Relaxed structures from a DFT study of the reaction chd* → cyclo[CH2CHCHCHCHCH]* + H* on Ir(111) precovered with 6.8 Cl per nm²

They can include metastable forms and reference structures, such as a clean host or a free molecule. Learned potentials proposed many of the starting structures, and made any amorphous part.

A slab (Cl7Ir96), relaxed in rev-vdW-DF2 with the first 64 atoms held:
103
Lattice="10.9144 0 0 -5.4572 9.4522 0 0 0 30" pbc="T T F"
Ir 1.364 0.788 6
Ir 4.093 0.788 6
Ir 6.822 0.788 6
Ir 9.55 0.788 6
Ir 0 3.151 6
Ir 2.729 3.151 6
Ir 5.457 3.151 6
Ir 8.186 3.151 6
Ir -1.364 5.514 6
Ir 1.364 5.514 6
Ir 4.093 5.514 6
Ir 6.822 5.514 6
Ir -2.729 7.877 6
Ir 0 7.877 6
Ir 2.729 7.877 6
Ir 5.457 7.877 6
Ir 0 0 8.228
Ir 2.729 0 8.228
Ir 5.457 0 8.228
Ir 8.186 0 8.228
Ir -1.364 2.363 8.228
Ir 1.364 2.363 8.228
Ir 4.093 2.363 8.228
Ir 6.822 2.363 8.228
Ir -2.729 4.726 8.228
Ir 0 4.726 8.228
Ir 2.729 4.726 8.228
Ir 5.457 4.726 8.228
Ir -4.093 7.089 8.228
Ir -1.364 7.089 8.228
Ir 1.364 7.089 8.228
Ir 4.093 7.089 8.228
Ir 0 1.575 10.456
Ir 2.729 1.575 10.456
Ir 5.457 1.575 10.456
Ir 8.186 1.575 10.456
Ir -1.364 3.938 10.456
Ir 1.364 3.938 10.456
Ir 4.093 3.938 10.456
Ir 6.822 3.938 10.456
Ir -2.729 6.301 10.456
Ir 0 6.301 10.456
Ir 2.729 6.301 10.456
Ir 5.457 6.301 10.456
Ir -4.093 8.665 10.456
Ir -1.364 8.665 10.456
Ir 1.364 8.665 10.456
Ir 4.093 8.665 10.456
Ir 1.364 0.788 12.684
Ir 4.093 0.788 12.684
Ir 6.822 0.788 12.684
Ir 9.55 0.788 12.684
Ir 0 3.151 12.684
Ir 2.729 3.151 12.684
Ir 5.457 3.151 12.684
Ir 8.186 3.151 12.684
Ir -1.364 5.514 12.684
Ir 1.364 5.514 12.684
Ir 4.093 5.514 12.684
Ir 6.822 5.514 12.684
Ir -2.729 7.877 12.684
Ir 0 7.877 12.684
Ir 2.729 7.877 12.684
Ir 5.457 7.877 12.684
Ir 2.733 0.007 14.915
Ir 5.466 0.015 14.902
Ir 8.194 0.004 14.88
Ir -1.36 2.36 14.938
Ir 1.367 2.357 14.86
Ir 4.109 2.371 14.95
Ir -2.716 4.71 14.897
Ir 0 4.715 14.91
Ir 2.726 4.723 14.889
Ir 5.463 4.719 14.885
Ir -4.089 7.1 14.896
Ir -1.374 7.082 14.906
Ir 1.387 7.081 14.911
Ir 4.113 7.101 14.945
Ir -5.449 9.45 14.933
Ir 6.834 2.365 14.968
Ir 1.357 3.941 17.05
Ir 5.473 6.331 17.046
Ir 0.04 1.583 17.053
Ir 2.751 1.568 17.072
Ir 8.186 1.551 17.11
Ir -1.344 3.944 17.144
Ir 6.83 3.912 17.081
Ir 4.085 3.953 17.095
Ir -2.668 6.32 17.073
Ir 0.008 6.321 17.064
Ir 2.704 6.299 17.12
Ir -1.333 8.645 17.06
Ir 1.349 8.629 17.056
Ir 4.076 8.653 17.113
Ir 5.465 1.559 17.161
Ir -4.059 8.66 17.152
Cl 1.453 2.356 19.004
Cl 6.83 5.483 18.951
Cl 8.853 0.358 19.134
Cl 3.452 5.182 19.152
Cl 5.388 1.531 19.472
Cl -1.28 4.008 19.464
Cl -3.987 8.644 19.47
